Computed values

## Mg$_2$CdZn$_2$O$_5$ [I$\bar{4}$m2, No. 119]
PBEsol+U results
calculated band gap: 1.38 eV

## Mg$_3$Au$_2$Zn [Cmmm, No. 65], -3% uniaxial strain along [010]
r2SCAN results
calculated band gap: 0.00 eV